DFT results

According to HSE06, a nearest-neighbor Cd_Ga–Cd_Ga pair in gallium monophosphide (charge -1, spin 1/2, about C2v symmetry, nucleus: P with 2 Ga at 2.30 Å and 2 Cd at 2.52 Å, with the most spin) (remark: the isotropic part lacks core polarization) has an isotropic ³¹P hyperfine coupling constant of 73.1 MHz and a dipolar ³¹P hyperfine coupling T (A∥ = A_iso + 2T) of 130 MHz.

At the HSE06 level, a nearest-neighbor O_P–O_P pair in indium monophosphide (charge +1, spin 1/2, about Cs symmetry, nucleus: P with 4 In at 2.56 to 2.63 Å, 4.46 Å from the atom with the most spin, mean of 2 alike) (remark: this charge is never the stable one; the isotropic part lacks core polarization) shows an isotropic ³¹P hyperfine coupling constant of 35.7 MHz and a dipolar ³¹P hyperfine coupling T (A∥ = A_iso + 2T) of 5.29 MHz.